Simulation summary

When the Be interstitial neighboring a Fe atom occupying a Ga lattice site (Be$_\text{i}$–Fe$_\text{Ga}$) in GaN (gallium nitride) (charge +1, spin 2, about Cs symmetry, nucleus: Ga with 4 N at 1.88 to 2.02 Å and 1 Be at 2.27 Å, 3.6 Å from the atom with the most spin, mean of 2 alike) is calculated with DD-PBE0 on HSE06 geometries, the e²qQ/h for ⁶⁹Ga is 35.9 MHz and the spin-up minus spin-down electron count in the atom's Voronoi cell is 0.005 electrons.